{"compound": "ZrSe2S6", "space_group": "C2/m", "method": "PBE0+SOC", "calculated smallest direct gap [eV]": 1.853}
{"compound": "Ga2BrCl", "space_group": "Amm2", "method": "rVV10", "highest zone-centre vibration of the computed cell [cm⁻¹]": 292.2, "energy of mixing from GaCl and GaBr in the Cmcm structure [meV/atom]": 2.756}
{"compound": "MgAs2O4", "space_group": "C2/m", "method": "DFT-r2SCAN", "remark": "doubtful: two programs disagree under PBEsol", "lattice constant a [Å]": 10.67, "lattice constant c [Å]": 7.150}
{"compound": "K3RbSnGeAs4", "space_group": "P1", "method": "vdW-DF2", "volume [Å³ per atom]": 36.0}